Simulation summary

HSE06 run on baddeleyite-type hafnia, pair made of a C-on-O substitution and an interstitial Cu atom (remark: the host may rearrange around C_O–Cu_i(-3); a level of C_O–Cu_i may be missing) finished: binding energy (positive if they attract) (Fermi level at the conduction band's bottom) = 0.58 eV
r²SCAN run on BaIr4Sn6 (space group I-42m), neutral Sn vacancy, site 4c at 0 0.5 0, Sn-rich finished: defect formation energy = 1.16 eV
HSE06 run on (101)-oriented BaBAsS4 surface (space group Pnma), top layer S, then 2 S, from the bulk band edges finished: ionization potential = 6.46 eV
HSE06 run on CaPbO3 (space group Pnma), (100) surface, ending in 2 O over CaO, from the bulk band edges finished: ionization potential = 7.27 eV